First-principles data

La3MnO (lanthanum manganese oxide) (Pm-3m) by r²SCAN => mass per unit volume 6.21 g/cm^3, ΔE vs. competing phases 39 meV per atom, cohesive energy E_c 4.77 eV per atom, density of states at the Fermi energy 0.75 per eV per atom
Ta4Ni3P (tantalum nickel phosphide) (I4/mcm) by GGA-PBE => mass per unit volume 13.27 g/cm^3, ΔE vs. competing phases 217 meV per atom, cohesive energy E_c 6.56 eV per atom, density of states at the Fermi energy 0.76 per eV per atom
Mg3ZnO3F2 (P3m1) by r²SCAN+rVV10 => mass per unit volume 4.11 g/cm^3, ΔE vs. competing phases 67 meV per atom, cohesive energy E_c 4.88 eV per atom
FeTiF6 (iron titanium fluoride) (P-1) by r²SCAN+U => mass per unit volume 3.36 g/cm^3, ΔE vs. competing phases -50 meV per atom
YbNiH3 (Pm-3m) by r²SCAN => mass per unit volume 9.20 g/cm^3, ΔE vs. competing phases 13 meV per atom, cohesive energy E_c 3.28 eV per atom, density of states at the Fermi energy 0.43 per eV per atom
Ac2VTcO6 (actinium vanadium technetium oxide) (R-3) by r²SCAN => mass per unit volume 8.96 g/cm^3, cohesive energy E_c 6.45 eV per atom
ordered Rb0.5Na0.5O (P63/mmc) by r²SCAN => mass per unit volume 3.48 g/cm^3, ΔE vs. competing phases 15 meV per atom, cohesive energy E_c 3.02 eV per atom
Ag2BaGeTe4 (I222) by r²SCAN+rVV10 => mass per unit volume 6.08 g/cm^3, ΔE vs. competing phases 16 meV per atom, cohesive energy E_c 3.42 eV per atom, density of states at the Fermi energy 0.05 per eV per atom